First-principles data

orthorhombic CaRuSi3 (Cmmm) by r2SCAN meta-GGA → average volume per atom 18.2 Å³ per atom
Sn2Ge5Te7 (R-3m), -1% uniaxial strain along [0001] by PET-OMAD-S (machine-learned potential) → average volume per atom 27.0 Å³ per atom
orthorhombic La5P4As (Immm) by r2SCAN meta-GGA → average volume per atom 28.3 Å³ per atom
monoclinic C2H6Zn (P21/c), under an applied pressure of 6 GPa by r²SCAN+rVV10 → average volume per atom 7.1 Å³ per atom
orthorhombic Co4PdNi (Amm2) by r2SCAN meta-GGA → average volume per atom 11.5 Å³ per atom
triclinic C14H4Te12 (P-1) by r²SCAN+D3(BJ) → average volume per atom 20.9 Å³ per atom
orthorhombic HfZrNi2Au (Cmmm), +1% equibiaxial strain in (001) by PET-OMat-S (machine-learned potential) → average volume per atom 16.4 Å³ per atom
tetragonal Ag9Cu (P4/m) by EAM (force field) → average volume per atom 16.7 Å³ per atom